First-principles data

With r2SCAN, we obtain for monoclinic Zr₈N₇ (100) [C2/m, No. 12] (4 Zr termination above 4 N) a vacuum work function of 4.49 eV.
With r2SCAN, we obtain for rhombohedral YIr₃ (0001) [R3̄m, No. 166] (Ir termination above Y) a vacuum work function of 3.46 eV.
Calculations on the (110) surface of Pt3Ge [I4/mcm] (ending in Pt2Ge2 over Pt) with r2SCAN yield a vacuum work function of 4.73 eV.
Calculations on rhombohedral Al₂Ti₅N₃ (011̄2) [R3̄m, No. 166] (Al termination above Ti, Ti, N and TiN) with r2SCAN yield a vacuum work function of 3.76 eV.
With r2SCAN+rVV10, we obtain for trigonal CaLa₂Se₃ (0001) [P3̄m1, No. 164] (half a plane of Ca termination above Se) a vacuum work function of 2.70 eV.
Calculations on the (131) surface of TbNiGe3 [Cmmm] (ending in NiGe3 over 2 Tb) with r2SCAN yield a vacuum work function of 4.06 eV.
Calculations on tetragonal SrPd₂Bi₂ (100) [P4/nmm, No. 129] (SrPd₂Bi₂ termination above SrPd₂Bi₂) with r2SCAN+rVV10 yield a vacuum work function of 3.98 eV.
Calculations on orthorhombic Ta₃GeN (001) [Cmcm, No. 63] (TaGe termination above Ta) with r2SCAN yield a vacuum work function of 3.80 eV.
With r2SCAN, we obtain for the (101) surface of Sr2Pt4Ga3Al [P-4m2] (ending in PtGa over PtGa and PtGa) a vacuum work function of 4.62 eV.
With r2SCAN, we obtain for the (110) surface of Ti7WN8 [Fm-3m] (ending in Ti4N4 over Ti3WN4) a vacuum work function of 3.12 eV.
Calculations on cubic VMnFeSi (100) [F4̄3m, No. 216] (VSi termination above MnFe) with r2SCAN yield a vacuum work function of 3.84 eV.
Calculations on monoclinic Sc₄GeAs₂Se (101̄) [P2/m, No. 10] (Sc₂GeAs termination above Sc₂AsSe) with r2SCAN yield a vacuum work function of 4.47 eV.
With r2SCAN, we obtain for the (101) surface of MgMnPd6 [I4mm] (ending in Mg over Pd and Mn) a vacuum work function of 4.01 eV.
With r2SCAN+rVV10, we obtain for cubic AlNb₄Te₄Se₄ (311) [F4̄3m, No. 216] (Nb termination above Se, Se (out of TeSe₂) and Nb) a vacuum work function of 4.35 eV.
Calculations on cubic Cu₇Al (111) [Fm3̄m, No. 225] (4 Cu termination above Cu₃Al) with r2SCAN yield a vacuum work function of 4.87 eV.
With r2SCAN+rVV10, we obtain for the (0001) surface of Ba2AgAuP2 [P-6m2] (ending in half a plane of Ba over AuP) a vacuum work function of 1.69 eV.
Calculations on hexagonal Nb₃Te₄ (213̄0) [P6₃/m, No. 176] (half a plane of Te termination above Nb, Te, Nb, Nb, Te, half a plane of Te, half a plane of Te, Te, Nb and Nb) with r2SCAN+rVV10 yield a vacuum work function of 4.36 eV.
With r2SCAN, we obtain for the (110) surface of PdP2 [C2/c] (ending in half a plane of P over P and Pd) a vacuum work function of 5.41 eV.
Calculations on rhombohedral Sc₆Mg₃O (101̄1) [R3̄m, No. 166] (half a plane of O termination above ScMg₂) with r2SCAN yield a vacuum work function of 3.53 eV.
With r2SCAN, we obtain for orthorhombic LaRhPd (001) [Imma, No. 74] (2 Pd termination above La) a vacuum work function of 3.85 eV.
With r2SCAN+rVV10, we obtain for the (0001) surface of Sb8S9 [R-3m] (ending in S over Sb, S, Sb, S, S, Sb, S, Sb, S and S) a vacuum work function of 5.29 eV.
With r2SCAN, we obtain for orthorhombic YScAu₆ (001) [Pmm2, No. 25] (2 Au termination above YAu) a vacuum work function of 4.24 eV.
With r2SCAN, we obtain for L12 PdCu₃ (110) [Pm3̄m, No. 221] (PdCu termination above 2 Cu) a vacuum work function of 4.37 eV.
Calculations on the (112) surface of Ca2Zn3Ga4Ge [P-4m2] (ending in ZnGa over Ca2ZnGa2Ge) with r2SCAN yield a vacuum work function of 3.87 eV.